Simulation summary

LiNiO6Br in P312 by PBE → lowest ω$_{opt}$(Γ) (< 0 if imaginary) 157.0 cm-1
ZrS2, sheet, +0.75% biaxial strain in its plane by GFN1-xTB (tight binding) → lowest ω$_{opt}$(Γ) (< 0 if imaginary) 157.8 cm-1
Sn2PbSeTe2 in P3m1 by PBE → lowest ω$_{opt}$(Γ) (< 0 if imaginary) -38.16 cm-1
K2Au2GeSe4 in Fddd by SevenNet-l3i5+D3(BJ) (machine-learned potential) → lowest ω$_{opt}$(Γ) (< 0 if imaginary) 18.68 cm-1
InAl3O6 in R-3 by PBEsol → lowest ω$_{opt}$(Γ) (< 0 if imaginary) 127.3 cm-1, mean electronic dielectric constant ε$_∞$ 3.526, n$_{avg}$ (long-wavelength limit, mean over directions) 1.878, refractive index difference n$_e$ − n$_o$ -0.111
AgCuS in Cmcm, biaxially strained by -3.6% in the (010) plane, cell otherwise fixed by PBE → lowest ω$_{opt}$(Γ) (< 0 if imaginary) 33.78 cm-1
Hg$_2$STe in P3m1 by PET-OMat-S (machine-learned potential) → lowest ω$_{opt}$(Γ) (< 0 if imaginary) 18.47 cm-1
Cu$_2$ScAlO$_4$ in P$\bar{3}$m1 by SevenNet-l3i5 (machine-learned potential) → lowest ω$_{opt}$(Γ) (< 0 if imaginary) 61.19 cm-1
Al4P2AsSb in Pmm2 by SevenNet-0 (machine-learned potential) → lowest ω$_{opt}$(Γ) (< 0 if imaginary) 73.55 cm-1
CaMg2Sb2 in P-3m1, -1.2% biaxial strain in the (10-10) plane by PBEsol → lowest ω$_{opt}$(Γ) (< 0 if imaginary) 79.45 cm-1
B1 LiCl, under uniaxial strain of +2% in the [111] direction by PBE → lowest ω$_{opt}$(Γ) (< 0 if imaginary) 166.1 cm-1
Hf$_3$ZrN$_4$ in Cmmm by SevenNet-0 (machine-learned potential) → lowest ω$_{opt}$(Γ) (< 0 if imaginary) -43.77 cm-1